SnAcTlCl6 [#143] by r2SCAN+rVV10 -> static dielectric constant 17.3
Co2BaNaO4 [#82] by r2SCAN+U -> net magnetic moment 0.12 μB/atom
AuAlSe2 [Ibam] by r2SCAN+D4 -> electron mass in the lightest direction 0.30 mₑ, electron mass in the heaviest direction 0.44 mₑ, density-of-states mass of the electrons 0.51 mₑ, electrons' distance to the next band at their edge 0.21 eV, electrons' least distance to the next band, among the states near their edge 0.08 eV, hole mass in the lightest direction 0.16 mₑ
AuNaTe [#63] by r2SCAN+rVV10 -> static dielectric constant 14.7